Computed values

Within optB88-vdW on rev-vdW-DF2 geometries, an ordered monolayer of the sulfonic acid C18H38O3S (R-SO3H → RSO3* + ½ H2, R = octadecyl) on unmodified aluminum (111) (4.84 molecules per square nanometre, with 1 in the computational cell) (remark: not checked against measurements; a thicker slab binds a little more weakly) is found to have a grafting energy per molecule from the vapour onto the ungrafted surface (favourable when negative) of -4.23 eV.
Within ωB97X-D3(BJ), gaseous SeMe(tBu)⁻ (doublet, in loosely held pieces, anion of: (tert-butyl)(methyl)selenium) (remark: the ion is at best metastable) is found to have a vibrational zero-point energy of 4.208 eV.
The band of the antisymmetric C-H stretch of CH2 bonded to two C (2 modes per cell) at the reacting site after the step Ru(EtCp)2 → C14H17Ru* + H* (Ru(EtCp)2 dissociates at a C-H bond of an ethyl's CH3) on Ir(111) (clean) (1.0 nm² surface cell) was studied in r²SCAN+rVV10 (remark: such values missed their lab check in r2SCAN+rVV10; the product may have lower forms), where its intensity-weighted band centre (harmonic) equals 3007 1/cm, its Morse-corrected vibrational frequency equals 2872 1/cm and its ω_harm (D in place of H) equals 2227 1/cm.
Within r2SCAN, a Ga atom (bonded to 4 O; 3.26 Å from the defect) at an O vacancy (charge +2; the missing O was bonded to 3 Ga; nearest metals Ga at 2.2 Å, Ga at 2.3 Å, Ga at 2.4 Å, Ga at 2.9 Å and Ga at 3.3 Å) in gallium zinc oxide (amorphous, 5 Ga per 1 Zn) (remark: such values missed their lab check; a learned potential made the glass) is found to have a ⁷¹Ga QCC (C_Q) of -20.9 MHz and an EFG tensor asymmetry of 0.78.
The removal of one surface atom as Pd(g) on initially bare Pd(111), after adsorbing 30.5 F per nm² (0.79 nm² cell) was studied in r²SCAN+rVV10 (remark: not checked against measurements; a rebuilt layer, which a real surface needn't reach; an upper bound; its electronic state is in doubt), where its minimum removal energy over the sites sampled, any ligands coming from the surface equals 4.34 eV.
Al on Ge's site next to N on O's site in rutile GeO2 (space group P42/mnm) (charge +1, spin 1/2, about C1 symmetry, nucleus: O with 2 Ge at 1.85 to 1.87 Å and 1 Al at 1.92 Å, 2.39 Å from the atom with the most spin) was studied in HSE06 (remark: this charge is never the stable one), where its isotropic ¹⁷O hyperfine constant A_iso equals -9.61 MHz, its ¹⁷O anisotropic hfi parameter (A∥ − a)/2 equals -12.4 MHz, its CQ(¹⁷O) equals 6.33 MHz, its asymmetry parameter of the electric-field-gradient (EFG) tensor equals 0.72, its atomic spin population (Voronoi partitioning) equals 0.068 electrons and its PAW-sphere s spin population of the atom equals 0.002 electrons.
Interstitial boron diffusion in Pd2Si (space group P-62m, #189) (direction of maximum diffusivity, only weakly anisotropic, in 1 bar B2H6 + 1 bar H2, extrapolated from the dilute limit ignoring compound formation) was studied in RPBE + harmonic transition-state theory on rescaled r²SCAN geometries and vibrations (remark: not checked against measurements; beyond the dilute limit, so only a formal value), where its log10 P (permeability in atoms/m/s, T = 400 °C) equals 12.6 and its log10 P (permeability in atoms/m/s, T = 800 °C) equals 18.4.
An O atom (bonded to 1 Si at 1.59 Å and 1 La at 2.25 Å with an angle of 143°; 3.7 Å from the defect's centre; 0.6 Å into the amorphous SiO2 from the SiO2/HfO2 interface nearest the channel's upper face) at an O vacancy with added H (charge +1; at the SiO2/HfO2 interface nearest the channel's upper face) in a stack of HfO2/SiO2/Si(001) stack with La doping in the dielectric was studied in HSE06 (remark: one small model of the interface; includes a wider rearrangement of the stack; atoms move off their sites), where its ground-state intrinsic atomic orbital (IAO) charge on the oxygen atom equals -0.87 e.